clean (100) surface of germanium with p(2×2) ordering of buckled dimers, surface Ge atom (bonded to 3 Ge, and to Cl of the adsorbate; 0.6 Å below the adsorbate-free surface's top heavy atom; one of 3 alike) beside reacted GeCl4 (split into Cl2Ge (on Ge) and 2 × Cl (on Ge)), coverage 0.78 per nm² | r²SCAN+rVV10 (remark: other products may be lower) | min. Ge-Ge bond distance: 2.43 angstrom | largest bonded Ge–Ge distance: 2.52 angstrom | Ge(surface)-Cl(adsorbate) bond distance: 2.44 angstrom